Calculated properties

C4Ge3 (#8), gallium substitutional on germanium (GaGe) (site 4 of 6), 1-in-18 replacement
functional: LDA
mean density of states in a window of roughly ±0.4 eV centred on E_F: 0.179 states/eV per atom

cubic perovskite strontium metasilicate, lutetium substitutional on strontium (LuSr), 1-in-8 replacement
functional: HSE06
remark: doubtful: the moment doesn't fit the electron count, so bands are partly filled on this k-mesh
theoretical largest eigenvalue gap in the neighborhood of the Fermi level: 4.264 eV
theoretical E_LUMO − E_HOMO: 0.000 eV
net spin magnetisation per cell: 0.750 μB
largest local spin magnetic moment μ_spin: 0.059 μB

CdCsInP2 (#12)
functional: HSE06
atomic volume: 31.0 A^3/atom

La3BiO3 (C2/m)
functional: MACE-MPA-0+D3(BJ) (machine-learned potential)
atomic volume: 22.0 A^3/atom

Sn2Ta (#140)
functional: HSE06
bulk modulus B: 114 GPa

CuF6Fr2 (#225), zinc substitutional on copper (ZnCu), 1-in-4 replacement
functional: r²SCAN+rVV10
remark: doubtful: the cells may differ in a second way, such as a distortion that only some of them made, so their differences needn't come from the stated change
substitutional energy: -0.67 eV

MgSSe2Zn2 (#119)
functional: LDA
remark: doubtful: it includes the strain energy of another functional's geometry
E_f: -0.89 eV per atom

FeNbRu2 (#225)
functional: r2SCAN
unit cell dimension a: 6.153 Å

GeSn2Zr6 (#189)
functional: SevenNet-0 (machine-learned potential)
Hill shear modulus: 19.78 GPa
Hill-averaged Young's modulus: 55.73 GPa
single-crystal elastic constant C11: 141.1 GPa
single-crystal elastic constant C12: 99.78 GPa
single-crystal elastic constant C13: 88.47 GPa
single-crystal elastic constant C33: 105.0 GPa

LiLuSTe(11-20) surface (#156), 12.2 Å slab
functional: r²SCAN+D3(BJ)+SOC
theoretical direct band gap: 2.332 eV

Ca2InPd2 (#15)
functional: HSE06
theoretical VBM–CBM gap: 0.00 eV

Ga3Pt3Sc (#148), neutral platinum self-interstitial (Pt_i), 28-atom supercell
functional: HISS
mean density of states in a window of roughly ±0.4 eV centred on E_F: 0.263 states/eV per atom

AgAl3Ni2 (#123)
functional: r2SCAN
atomic volume: 13.2 A^3/atom

BeGeN2 (#33)
functional: SevenNet-l3i5 (machine-learned potential)
atomic volume: 9.4 A^3/atom

Au2MgO4 (#15), neutral magnesium-site vacancy (VMg), 28-atom supercell
functional: optPBE-vdW
net spin magnetisation per cell: 1.98 μB
largest local spin magnetic moment μ_spin: 0.292 μB

Ba2LaTaO6 (R-3), Hf substituting for Ba, 1 in 8
functional: vdW-DF-cx
theoretical largest eigenvalue gap in the neighborhood of the Fermi level: 3.202 eV
theoretical E_LUMO − E_HOMO: 0.432 eV

monoclinic tungstic oxide (#14), palladium substitutional on tungsten (PdW) (site 1 of 2), 1-in-8 replacement
functional: r2SCAN
largest local spin magnetic moment μ_spin: 0.167 μB

Ag2Ca2Ge2La (#166)
functional: r²SCAN+SOC
remark: doubtful: it includes the strain energy of another functional's geometry
E_f: -0.55 eV per atom

In3GaAs4 (P3m1), Ge substituting for Ga, 1 in 4
functional: PBEsol
remark: doubtful: the moment doesn't fit the electron count, so bands are partly filled on this k-mesh
theoretical E_LUMO − E_HOMO: 0.000 eV

AlB3N2P2 (#8)
functional: r²SCAN+D3(BJ)
atomic volume: 12.2 A^3/atom

Na4O5U (#87), niobium substitutional on uranium (NbU), 1-in-4 replacement
functional: r2SCAN
remark: doubtful
substitutional energy: 4.94 eV

Y3Rh9Sn3Si2 (P-62m), neutral Rh vacancy (12-fold site), 34-atom cell, from the pure elements
functional: r²SCAN+D3(BJ)
formation enthalpy: 2.45 eV

hexagonal Ga2S3 (P61), Se substituting for S (site 1 of 3), 1 in 18
functional: r2SCAN
unit cell dimension a: 6.487 Å
cell length c: 18.22 Å
mean distance between the dopant and its 3 nearest neighbours: 2.427 Å
relative change in volume per atom: 0.744 %

Ni3Pd3C2 (C2)
functional: HSE06
theoretical VBM–CBM gap: 0.00 eV